Within PBE+D3(BJ), NbO2 (P-3m1, no. 164) is found to have a lowest ω_opt(Γ) (< 0 if imaginary) of 229.9 cm^-1.
Ga2SiTe (P3m1, no. 156) (+2% biaxial strain in the (0001) plane) was studied in PBE+D3(BJ), where its lowest ω_opt(Γ) (< 0 if imaginary) equals 42.16 cm^-1.
Within DFT-PBEsol, PbZrO2Se (P4/mmm, no. 123) (at 5 GPa) is found to have a lowest ω_opt(Γ) (< 0 if imaginary) of -211.4 cm^-1.
Bi2CrNiO6 (P4mm, no. 99) was studied in SevenNet-0 (machine-learned potential), where its lowest ω_opt(Γ) (< 0 if imaginary) equals -142.7 cm^-1.
Sb2Se2Te (R3m, no. 160) (+1% biaxial strain in the (0001) plane) was studied in PET-OMat-S+D3(BJ) (machine-learned potential), where its lowest ω_opt(Γ) (< 0 if imaginary) equals 50.62 cm^-1.
Within SevenNet-0 (machine-learned potential), YTaN2F2 (P-4m2, no. 115) is found to have a lowest ω_opt(Γ) (< 0 if imaginary) of -107.3 cm^-1.
ordered InSe0.5S0.5 (Pm, no. 6) (-3% uniaxial strain along [100], other dimensions held) was studied in PBE+D3(BJ), where its lowest ω_opt(Γ) (< 0 if imaginary) equals 40.72 cm^-1.
LiScS2 (R-3m) (-2% biaxial strain in the (0001) plane) was studied in DFT-PBEsol, where its lowest ω_opt(Γ) (< 0 if imaginary) equals 202.0 cm^-1 and its ⟨ε_∞⟩ equals 7.387.
AgCuPdSb (F-43m) (on the lattice of AgCuPdAl) was studied in DFT-PBEsol, where its lowest ω_opt(Γ) (< 0 if imaginary) equals 160.9 cm^-1.
A free-standing 2D crystal of SnS (on the lattice of SnSe) was studied in DFT (LDA), where its lowest ω_opt(Γ) (< 0 if imaginary) equals 50.57 cm^-1.
MoZrSe4 (P-6m2, no. 187) (+1% biaxial strain in the (0001) plane) was studied in GFN1-xTB (tight binding) (remark: doubtful: it relaxed to a cell whose proportions differ from the given one's by over 8%), where its lowest ω_opt(Γ) (< 0 if imaginary) equals 12.25 cm^-1.
Within PET-OMat-S+D3(BJ) (machine-learned potential), ordered Hf0.25Zr0.75Se2 (P-3m1, no. 164) (+0.8% biaxial strain in the (0001) plane) is found to have a lowest ω_opt(Γ) (< 0 if imaginary) of 64.17 cm^-1.